Computed values

Within rev-vdW-DF2, the elementary step SiH3CH2CHCH2* + * → SiH2CH2CHCH2* + H* on CoSi2(111) with Si termination (remark: not checked against measurements) is found to have a ΔE of reaction with adsorbates at infinite separation of -1.02 eV.